Crystal, Space group, Case, Functional, Result, experimental value
orthorhombic AlZn2Au3, Cmmm, at 7.5 GPa, PET-OMat-S (machine-learned potential), volume 15.4 Å³/atom, -
orthorhombic SiC, Pnnm, -, DFT-HSE06, computed smallest direct gap 2.846 eV, "SiC (3C, F-43m): smallest direct gap = 6.0 eV (298 K)"